{"formula": "MgAu₂Al", "sg": "No. 139", "xc": "optPBE-vdW", "remark": "doubtful: the cell and its end members may not have kept one structure", "formation energy referenced to the I4/mmm phases of Mg₃Al and Au₃Al [meV/atom]": -364.0}
{"formula": "HfZr₃N₄", "sg": "No. 187", "case": "neutral Hf-on-Zr antisite (Hf(Zr)) (site 2 of 2), 32-atom supercell", "xc": "r²SCAN", "N(E) within ~0.4 eV of E_F [states/eV per atom]": 0.251}
{"formula": "MnSn₂ (manganese distannide)", "sg": "No. 140", "xc": "HSE03", "N(E) within ~0.4 eV of E_F [states/eV per atom]": 0.471, "degree of spin polarisation around E_F [%]": -23.76, "max. atomic spin moment m_s [μB]": 4.258, "measured": "ordered moment = 2.36 μB (CuAl2 (C16) type, for Mn, 77 K, neutron diffraction)"}
{"formula": "Cd₂Hg₂SiGeSe₈", "sg": "No. 5", "xc": "HSE", "atomic volume [Å³ per atom]": 27.0}